DFT results

Formula  Symmetry  System  Method  Remark  Substitution energy E_sub [eV]
Fe2AlO4 spinel  Fd-3m  Pb substituting for Al, 1 in 4  DFT (PBEsol)  doubtful  5.8
CoNi3Si8  Cmmm  Fe substituting for Ni (site 1 of 2), 1 in 6  DFT (PBEsol)  -  -0.4
N3Sc2Y  #12  nitrogen-site carbon (site 3 of 4), 1-in-12 replacement  MACE-MPA-0 (machine-learned potential)  -  3.4
InSSbTe2  #160  tellurium-site phosphorus (next to 3 Sb), 1-in-14 replacement  SevenNet-l3i5 (machine-learned potential)  doubtful: it includes the strain energy of another functional's geometry  0.3
stishovite (SiO2)  P42/mnm  Al substituting for Si, 1 in 8  PET-OMat-S+D3(BJ) (machine-learned potential)  -  1.2
Mg3O5Zn2  #12  zinc-site lithium, 1-in-6 replacement  PET-OMAD-S (machine-learned potential)  -  -1.1
BiI2LaO2  -  bismuth-site arsenic in a sheet, 1-in-4 replacement  DFT (PBEsol)  doubtful: it includes the strain energy of another functional's geometry  1.1
MnO4V  #65  manganese-site platinum, 1-in-4 replacement  RPBE  doubtful: it includes the strain energy of another functional's geometry  3.7
Ge4S2SeTe  Pm  Bi substituting for Te, 1 in 4  DFT-LDA  doubtful: it includes the strain energy of another functional's geometry  1.1
Al2SeS  P-6m2  P substituting for Se, 1 in 18  PBE+D3(BJ)  -  1.8
KCoO2  Cmme  Pb substituting for Co, 1 in 8  DFT-LDA  -  0.9
Ti3VSi8  C222  Ta substituting for Ti (site 2 of 2), 1 in 6  optB88-vdW  doubtful: it includes the strain energy of another functional's geometry  0.3
HfOS  P213  P substituting for S, 1 in 8  DFT (PBEsol)  -  3.1
N3NbZr2  #164  nitrogen-site carbon (next to 6 Zr), 1-in-12 replacement  DFT (PBEsol)  -  1.8
Br2GeI2Sn  #10  tin-site antimony, 1-in-4 replacement  vdW-DF-C09  doubtful: it includes the strain energy of another functional's geometry  2.0
GeSi  #4  silicon-site antimony (site 7 of 8), 1-in-16 replacement  MACE-MPA-0 (machine-learned potential)  -  0.5